PBEsol with the coupling to phonons gives the Ti-Cu-Zn compound TiCu$_{2}$Zn in Fm$\bar{3}$m an electronic specific heat coefficient γ of 4.69 mJ/(mol K²).
PBEsol with the coupling to phonons predicts that DyIr₃B₂ in P6/mmm has an electronic specific heat coefficient γ of 8.30 mJ/(mol K²).